AlHf2N MAX phase / DFT (r2SCAN) / bulk resistivity at room temperature: 18.0 uOhm cm
NiYP (P63/mmc) / DFT (r2SCAN) / u_rms of Y along c at 298 K: 0.073 Å / √⟨u_⊥c²⟩ of Y at 298 K: 0.073 Å / u_rms of Ni along c at 298 K: 0.088 Å / √⟨u_⊥c²⟩ of Ni at 298 K: 0.068 Å / u_rms of P along c at 298 K: 0.081 Å / √⟨u_⊥c²⟩ of P at 298 K: 0.066 Å
TaTe4 (tantalum tetratelluride) (P4/ncc) / r2SCAN+rVV10 / frequency of the highest phonon mode: 187 cm⁻¹ / phonon band centre: 116 cm⁻¹ / Debye temperature from the mean phonon frequency: 222 K / maximum phonon gap: 0 cm⁻¹ / vibrational zero-point energy: 21.5 meV atom⁻¹ / specific heat at constant volume at 298 K: 0.175 kJ/(kg K)
CoCr2Se3S (Cm) / DFT (r2SCAN) / vibrational Helmholtz energy A_vib at 50 K: 35 meV atom⁻¹ / vibrational Helmholtz energy A_vib at 100 K: 32 meV atom⁻¹ / vibrational Helmholtz energy A_vib at 200 K: 16 meV atom⁻¹ / vibrational Helmholtz energy A_vib at 298 K: -11 meV atom⁻¹ / vibrational Helmholtz energy A_vib at 600 K: -135 meV atom⁻¹ / vibrational Helmholtz energy A_vib at 1000 K: -359 meV atom⁻¹